| Crystal | System | Functional | Remark | ¹⁷⁷Hf principal hyperfine coupling constant (smallest in magnitude) [MHz] | Hafnium-177 hyperfine interaction tensor eigenvalue with the middle absolute value [MHz] | ¹⁷⁷Hf HFC principal value Aii (greatest in magnitude) [MHz] |
|---|---|---|---|---|---|---|
| m-HfO₂ | vanadium incorporated on the Hf sublattice, charge +2, spin 1/2, about C1 symmetry, nucleus: Hf with 7 O at 2.02 to 2.21 Å, 2.19 Å from the atom with the most spin | HSE06 hybrid DFT | hardly checked against measurements for such a metal; a lower, rearranged state exists; the isotropic part lacks core polarization | -14.8 | -15.9 | -17.3 |